DFT results

RbAgNiF6 (P312) / r2SCAN+U shifted to the HSE06 gap / calculated onset above band gap 0.43 eV / onset of direct absorption at 10 per μm 2.53 eV / direct absorption at 589 nm 0.00 per μm / efficiency of an ideal solar cell 0.5 μm thick by direct absorption 8.9 %
La3Cr2CmV2O12 (#25) / r2SCAN+U shifted to the HSE06 gap / calculated onset above band gap 0.39 eV / onset of direct absorption at 10 per μm 2.89 eV / direct absorption at 589 nm 0.00 per μm / efficiency of an ideal solar cell 0.5 μm thick by direct absorption 3.9 %
Pt3Hg2O8 (#166) / r2SCAN shifted to the HSE06 gap / calculated onset above band gap 0.65 eV / onset of direct absorption at 10 per μm 3.34 eV / direct absorption at 589 nm 0.00 per μm / efficiency of an ideal solar cell 0.5 μm thick by direct absorption 6.9 %
Sn3BaS4 (#63) / r2SCAN+rVV10 shifted to the HSE06 gap / calculated onset above band gap 0.59 eV / onset of direct absorption at 10 per μm 1.99 eV / direct absorption at 589 nm 11 per μm / efficiency of an ideal solar cell 0.5 μm thick by direct absorption 10.9 %
Cs2Gd2Se3S (P3m1) / r2SCAN+rVV10 shifted to the HSE06 gap / calculated onset above band gap 0.54 eV / onset of direct absorption at 10 per μm 3.40 eV / direct absorption at 589 nm 0.00 per μm / efficiency of an ideal solar cell 0.5 μm thick by direct absorption 4.0 %
Pb3Te2I2 (#12) / r2SCAN shifted to the HSE06 gap with spin–orbit coupling / calculated onset above band gap 0.07 eV / onset of direct absorption at 10 per μm 1.61 eV / direct absorption at 589 nm 48 per μm / efficiency of an ideal solar cell 0.5 μm thick by direct absorption 23.9 %
Zn2AgF6 (#136) / r2SCAN shifted to the HSE06 gap / calculated onset above band gap 0.04 eV / onset of direct absorption at 10 per μm 3.03 eV / direct absorption at 589 nm 0.00 per μm / efficiency of an ideal solar cell 0.5 μm thick by direct absorption 8.7 %
Ba2MgSnTe5 (Cmc21) / r2SCAN+rVV10 shifted to the HSE06 gap / calculated onset above band gap 0.04 eV / onset of direct absorption at 10 per μm 1.65 eV / direct absorption at 589 nm 14 per μm / efficiency of an ideal solar cell 0.5 μm thick by direct absorption 8.6 %
AlSr3P3 (#64) / r2SCAN+rVV10 shifted to the HSE06 gap / calculated onset above band gap 0.23 eV / onset of direct absorption at 10 per μm 2.51 eV / direct absorption at 589 nm 1.7 per μm / efficiency of an ideal solar cell 0.5 μm thick by direct absorption 19.6 %
MoTeSe (#160) / r2SCAN+rVV10 shifted to the HSE06 gap / calculated onset above band gap 0.53 eV / onset of direct absorption at 10 per μm 1.72 eV / direct absorption at 589 nm 22 per μm / efficiency of an ideal solar cell 0.5 μm thick by direct absorption 17.8 %
Eu2SF2 (#164) / r2SCAN shifted to the HSE06 gap / calculated onset above band gap 0.12 eV / onset of direct absorption at 10 per μm 2.41 eV / direct absorption at 589 nm 0.00 per μm / efficiency of an ideal solar cell 0.5 μm thick by direct absorption 15.3 %
barium indate (#25) / r2SCAN shifted to the HSE06 gap / calculated onset above band gap 1.02 eV / onset of direct absorption at 10 per μm 3.37 eV / direct absorption at 589 nm 0.00 per μm / efficiency of an ideal solar cell 0.5 μm thick by direct absorption 7.2 %
Mo2RuS4 (#2) / r2SCAN shifted to the HSE06 gap / calculated onset above band gap 0.01 eV / onset of direct absorption at 10 per μm 1.61 eV / direct absorption at 589 nm 30 per μm / efficiency of an ideal solar cell 0.5 μm thick by direct absorption 31.8 %
vanadium sesquioxide (#14) / r2SCAN+U shifted to the HSE06 gap / calculated onset above band gap 0.04 eV / onset of direct absorption at 10 per μm 2.47 eV / direct absorption at 589 nm 0.00 per μm / efficiency of an ideal solar cell 0.5 μm thick by direct absorption 14.6 %
C18H12Br5Fe2N6S6 (R3) / r2SCAN+rVV10 shifted to the HSE06 gap / calculated onset above band gap 0.00 eV / onset of direct absorption at 10 per μm 3.94 eV / direct absorption at 589 nm 0.00 per μm / efficiency of an ideal solar cell 0.5 μm thick by direct absorption 5.6 %
WNiRb2S4 (#70) / r2SCAN+rVV10 shifted to the HSE06 gap / calculated onset above band gap 0.51 eV / onset of direct absorption at 10 per μm 2.23 eV / direct absorption at 589 nm 1.4 per μm / efficiency of an ideal solar cell 0.5 μm thick by direct absorption 15.0 %
InCuY2S4 (#63) / r2SCAN shifted to the HSE06 gap / calculated onset above band gap 0.49 eV / onset of direct absorption at 10 per μm 3.27 eV / direct absorption at 589 nm 2.5 per μm / efficiency of an ideal solar cell 0.5 μm thick by direct absorption 15.9 %
ZrPr3Rb3S8 (#166) / r2SCAN+rVV10 shifted to the HSE06 gap (remark: 4f levels left out) / calculated onset above band gap 0.44 eV / onset of direct absorption at 10 per μm 3.43 eV / direct absorption at 589 nm 0.00 per μm / efficiency of an ideal solar cell 0.5 μm thick by direct absorption 3.5 %
HoMoB4 (Pbam) / r2SCAN shifted to the HSE06 gap (remark: 4f levels left out) / calculated onset above band gap 0.15 eV / onset of direct absorption at 10 per μm 0.97 eV / direct absorption at 589 nm 54 per μm / efficiency of an ideal solar cell 0.5 μm thick by direct absorption 13.8 %
OsY4Cl4 (#15) / r2SCAN+rVV10 shifted to the HSE06 gap / calculated onset above band gap 0.23 eV / onset of direct absorption at 10 per μm 1.87 eV / direct absorption at 589 nm 16 per μm / efficiency of an ideal solar cell 0.5 μm thick by direct absorption 27.2 %
MoU3Cs2O12 (#166) / r2SCAN+U shifted to the HSE06 gap / calculated onset above band gap 0.60 eV / onset of direct absorption at 10 per μm 2.24 eV / direct absorption at 589 nm 3.8 per μm / efficiency of an ideal solar cell 0.5 μm thick by direct absorption 16.8 %
Ac2CeTl3Se6 (#12) / r2SCAN+rVV10 shifted to the HSE06 gap / calculated onset above band gap 1.46 eV / onset of direct absorption at 10 per μm 4.44 eV / direct absorption at 589 nm 0.00 per μm / efficiency of an ideal solar cell 0.5 μm thick by direct absorption 2.8 %
CuAuF6 (P21/c) / r2SCAN shifted to the HSE06 gap / calculated onset above band gap 0.26 eV / onset of direct absorption at 10 per μm 1.48 eV / direct absorption at 589 nm 54 per μm / efficiency of an ideal solar cell 0.5 μm thick by direct absorption 25.3 %
CdTeAt (#12) / r2SCAN+rVV10 shifted to the HSE06 gap / calculated onset above band gap 0.62 eV / onset of direct absorption at 10 per μm 2.78 eV / direct absorption at 589 nm 0.72 per μm / efficiency of an ideal solar cell 0.5 μm thick by direct absorption 14.4 %
AuBaF6 (#2) / r2SCAN shifted to the HSE06 gap / calculated onset above band gap 0.05 eV / onset of direct absorption at 10 per μm 2.65 eV / direct absorption at 589 nm 0.00 per μm / efficiency of an ideal solar cell 0.5 μm thick by direct absorption 5.0 %
Ca3LiP2H (#62) / r2SCAN shifted to the HSE06 gap / calculated onset above band gap 0.27 eV / onset of direct absorption at 10 per μm 2.94 eV / direct absorption at 589 nm 0.00 per μm / efficiency of an ideal solar cell 0.5 μm thick by direct absorption 9.5 %
SnAu2F8 (#2) / r2SCAN+rVV10 shifted to the HSE06 gap / calculated onset above band gap 0.03 eV / onset of direct absorption at 10 per μm 3.16 eV / direct absorption at 589 nm 0.00 per μm / efficiency of an ideal solar cell 0.5 μm thick by direct absorption 3.2 %
Ni2KS3 (#166) / r2SCAN shifted to the HSE06 gap / calculated onset above band gap 0.05 eV / onset of direct absorption at 10 per μm 1.83 eV / direct absorption at 589 nm 25 per μm / efficiency of an ideal solar cell 0.5 μm thick by direct absorption 30.3 %
barium monoferrite (Fe2BaS4) (#87) / r2SCAN shifted to the HSE06 gap / calculated onset above band gap 0.30 eV / onset of direct absorption at 10 per μm 2.68 eV / direct absorption at 589 nm 0.00 per μm / efficiency of an ideal solar cell 0.5 μm thick by direct absorption 8.3 %
UK2O2I4 (#12) / r2SCAN shifted to the HSE06 gap with spin–orbit coupling / calculated onset above band gap 0.06 eV / onset of direct absorption at 10 per μm 3.15 eV / direct absorption at 589 nm 0.00 per μm / efficiency of an ideal solar cell 0.5 μm thick by direct absorption 15.3 %
TaO2At (#63) / r2SCAN shifted to the HSE06 gap with spin–orbit coupling / calculated onset above band gap 0.40 eV / onset of direct absorption at 10 per μm 1.64 eV / direct absorption at 589 nm 14 per μm / efficiency of an ideal solar cell 0.5 μm thick by direct absorption 22.8 %
MnMgBi2Se4Br2 (#12) / r2SCAN+rVV10 shifted to the HSE06 gap / calculated onset above band gap 0.29 eV / onset of direct absorption at 10 per μm 2.65 eV / direct absorption at 589 nm 0.028 per μm / efficiency of an ideal solar cell 0.5 μm thick by direct absorption 14.7 %